With r2SCAN+rVV10, we obtain for Ga/Cl co-substituted rutile TiO₂ (1 Ti-site Ga and 1 O-site Cl per 16 f.u.) (most stable ordering identified (Cm), optimized at zero stress, undistorted rutile axes labeled so that a ≤ b) (remark: this method missed its lab check; the rutile cell can't hold a distortion that may lower it; the cell is polar, so this may be a frozen ferroelectric's response; undoped rutile TiO2 comes out much too soft) a soft-mode frequency (E ∥ a) of 73 cm-1, an ω_soft (E ∥ b) of 73 cm-1, a c-axis soft-mode frequency of 58 cm-1, a relative contribution of the soft mode to the lattice dielectric constant along a of 0.19, a proportion of the ionic dielectric response along b arising from the soft phonon of 0.19 and a soft-mode fraction of the ionic dielectric constant along c of 0.53.

Calculations on Pt on Si's site next to interstitial Na in diamond cubic Si (Fd-3m) (charge 0, spin 1/2, about C1 symmetry, nucleus: Si with 1 Pt at 2.33 Å and 3 Si at 2.33 to 2.38 Å, 2.33 Å from the atom with the most spin) with PBEsol on HSE06 geometries (remark: the ground state is unsure; the isotropic part lacks core polarization) yield a ²⁹Si isotropic hyperfine coupling constant of -30.2 MHz and a ²⁹Si anisotropic hyperfine parameter b (with A∥ = a + 2b) of -12.4 MHz.

Calculations on the reaction Si-O + H2 → Si-H + H-O of one molecule with one Si-O bond in amorphous MgSiO₃ network (attack at Si with 4 O nearest neighbors, breaking a typical 1.63 Å bond to O, which has 1 Si and 2 Mg neighbors and bond angles of 117° and 125° with that bond) with r2SCAN+rVV10 (remark: a learned potential made the glass) yield a zero-point contribution to the precursor-state energy (referenced to the gas-phase molecule and pristine glass) of 0.19 eV.

With DD-RSH-CAM, we obtain for the point defect F_{S} in cubic S3 Se1 Zn4 (P-43m, no. 215) (ordered alloy) (remark: this method missed its lab check) an upper limit of the stable charge-state range of 1 e and a q_min (lowest stable charge state) of -1 e.